First-principles data

* clean α-Al2O3(0001) slab, surface Al atom (bonded to 6 O; 0.7 Å below the adsorbate-free surface's top heavy atom) beside reacted SiCl4 (split into Cl3Si (on Al and O) and Cl (on Al)), adsorption density 0.73 nm⁻²: r2SCAN+rVV10 (remark: other products may be lower) shortest Al–O bond 1.73 Å, largest bonded Al–O distance 2.10 Å